First-principles data

[r²SCAN] BiTiSrNaO6 (space group F-43m), at the lattice parameters of NaSrZrBiO6 (remark: doubtful): computed direct gap Eg,dir = 0.717 eV
[WC] ordered Ga0.625Al0.375As (space group R3m), R3m ordering, 12% unlike pairs (remark: doubtful: it includes the strain energy of another functional's geometry): E_f = -0.38 eV/atom
[r²SCAN] Cu2HgGeSeS2Te (space group Cm): mean atomic volume = 22.8 A^3/atom
[rev-vdW-DF2] SnGeSSe3 (space group P3m1), +2.4% biaxial strain in the (0001) plane (remark: doubtful: it relaxed to a cell whose proportions differ from the given one's by over 8%): E_strained − E_unstrained = 6.166 meV/atom, mean in-plane stress σ∥ (positive = tensile) = 1.462 GPa
[rMS-RPBEl] Sc2AgCuS3Te (space group Cm) (remark: doubtful: it includes the strain energy of another functional's geometry): E_f = -0.95 eV/atom
[SevenNet-0 (machine-learned potential)] Zn2CaAs2 (space group P4/nmm): E_f = -0.48 eV/atom
[DFT-LDA] gamma-GeTe, pressurized to 1 GPa (remark: doubtful: the cell's symmetry or starting geometry may have kept it from a lower structure): optical absorption threshold at 10 per micron = 0.544 eV, 589 nm reflectivity = 81.05 %, refractive index at 589 nm = 2.731, extinction coefficient at 589 nm = 6.611, refractive index at 193 nm = 1.714, extinction coefficient at 193 nm = 2.156; vs expt.: GeTe (R3m) at ambient pressure: refractive index = 6
[GGA-PBEsol] Ge5Si7C4 (space group Pm): near-Fermi-level density of states (DOS, window half-width ≈ 0.4 eV) = 0.116 states/eV per atom
[r²SCAN] NiPtSr2O6 (space group R-3), (11-20)-plane biaxial strain: -1%: E_strained − E_unstrained = 1.864 meV/atom, mean in-plane stress σ∥ (positive = tensile) = -2.392 GPa
[GGA-PBEsol] Ga2Al2BaO7 (space group P63/m), pressurized to 3 GPa: harmonic average of the effective mass of holes over crystal directions = 2.181 m_e
[r²SCAN+D3(BJ)] ordered In0.125Ga0.875Se0.625S0.375 (space group P3m1), (0001)-plane biaxial strain: -3%: harmonic average of the effective mass of holes over crystal directions = 0.484 m_e, E_strained − E_unstrained = 18.58 meV/atom, mean in-plane stress σ∥ (positive = tensile) = -4.293 GPa
[r²SCAN] Cu3KRb2P2 (space group R-3m): mean atomic volume = 25.2 A^3/atom